Calculated properties

Task: estimate the r²SCAN result for the 193Ir Mössbauer spectrum of Al<sub>3</sub>In<sub>2</sub>IrSc<sub>3</sub> (P-62m, No. 189).
Answer: chemical isomer shift of Ir relative to iridium metal 1.06 mm/s

Task: estimate the r²SCAN result for Al<sub>2</sub>Ir<sub>2</sub>MnNiV<sub>2</sub> (P-4m2, No. 115).
Answer: electric field gradient V<sub>zz</sub> at V -1.22 ×10²¹ V/m², quadrupole asymmetry parameter for vanadium 0.36, magnitude of the V quadrupole coupling constant 1.53 MHz, highest pure quadrupole resonance frequency of vanadium 0.325 MHz, electric field gradient V<sub>zz</sub> at Mn -0.72 ×10²¹ V/m² and quadrupole asymmetry parameter for manganese 0.00

Task: estimate the r²SCAN + spin-orbit coupling result for CaIrO<sub>6</sub>Sn (P-31c, No. 163).
Answer: magnetic anisotropy energy density 12.1 MJ/m³ and magnetic anisotropy energy (MAE) 9.1 meV per magnetic atom

Q: What does r²SCAN+rVV10 give for Ba6Pt2NBr3 (C2/m)?
A: The reflectivity (450 nm) is 22 %, the reflectivity (550 nm) is 21 %, the reflectivity (633 nm) is 17 % and the reflectivity (650 nm) is 16 %.

Task: estimate the r²SCAN result for Cu<sub>2</sub>ScZn<sub>5</sub> (Immm, No. 71).
Answer: product of resistivity and electron mean free path along the least favourable axis 12.6 ×10⁻¹⁶ Ω m²

Task: estimate the r²SCAN result for CuInPt<sub>2</sub> (P4/mmm, No. 123).
Answer: electric field gradient V<sub>zz</sub> at Cu -2.92 ×10²¹ V/m², quadrupole asymmetry parameter for copper 0.00, magnitude of the Cu quadrupole coupling constant 15.5 MHz, highest pure quadrupole resonance frequency of copper 7.77 MHz, electric field gradient V<sub>zz</sub> at In -3.58 ×10²¹ V/m² and quadrupole asymmetry parameter for indium 0.00

Q: What does r²SCAN give for Mn<sub>3</sub>N<sub>2</sub> (manganese(II) nitride) (R-3c, No. 167)?
A: The D(E<sub>F</sub>) is 0.27 per eV per atom.

Q: What does r²SCAN give for Cr<sub>6</sub>NiRh<sub>5</sub> (Immm, No. 71)?
A: The chromium 3d occupation number per atom is 4.9, the normalized first moment of the occupied Cr 3d projected density of states about E<sub>F</sub> is -1.97 eV, the nickel 3d occupation number per atom is 8.8, the normalized first moment of the occupied Ni 3d projected density of states about E<sub>F</sub> is -1.94 eV, the rhodium 4d occupation number per atom is 8.3 and the normalized first moment of the occupied Rh 4d projected density of states about E<sub>F</sub> is -2.87 eV.